Calculated properties

Q: What does LAK on r2SCAN geometries give for an O atom (bonded to 2 Ga and 1 Zn; 3.91 Å from the defect) at interstitial H (charge -1; as a hydroxyl; nearest metals Ga at 2.4 Å, Ga at 2.5 Å, Zn at 2.5 Å, Zn at 3.2 Å and In at 3.4 Å) in low-density a-InGaZnO4 (ρ = 4.75 g/cm³) (remark: such values missed their lab check; a learned potential made the glass; metals trap two of the electrons, and in HSE06 such forms are almost never as stable as charge +1; includes a lasting rearrangement of the glass)?
A: The ¹⁷O quadrupolar coupling constant C_Q is 3.72 MHz.